Computed values

K$_2$TaNbO$_6$ (potassium tantalum niobium oxide) (P4/mmm), W substituting for Nb (WNb), 1/4 substitution by PBEsol (remark: doubtful) → total magnetization of the cell 0.198 μB, largest local spin magnetic moment μ$_{spin}$ 0.040 μB
ScIn$_3$O$_6$ (scandium indium oxide) (R3) by r2SCAN (remark: doubtful: it includes the strain energy of another functional's geometry) → formation energy per atom -2.3 eV per atom
(100)-oriented tetragonal tungstic oxide surface (P4/ncc), film thickness 10.5 Å by HSE06 → valence band maximum below the vacuum level 9.7 eV
SnGeSb2Se2Te3 (Cm) by LDA (remark: doubtful: the cell and its end members may not have kept one structure) → energy relative to the composition-weighted average of Ge$_2$Sb$_2$Se$_2$Te$_3$ and Sn$_2$Sb$_2$Se$_2$Te$_3$ in their Cm forms -7.404 meV atom⁻¹